Computed values

Q: What does r²SCAN+rVV10 give for the (10-1) surface of Ba2Sr2AsPH2 (space group P2_1/m)?
A: The surface formation energy is 0.6 J/m^2.

Task: estimate the DFT-r2SCAN result for the (01-12) surface of AlSi7C7N (space group R3m) (remark: may be polar).
Answer: surface formation energy 3.1 J/m^2

Q: What does DFT-r2SCAN give for the (100) surface of half-Heusler ScPtSb (space group F-43m)?
A: The surface formation energy is 1.4 J/m^2.

Task: estimate the r²SCAN+rVV10 result for the (01-12) surface of BiAlSe2 (space group R-3m).
Answer: surface formation energy 0.4 J/m^2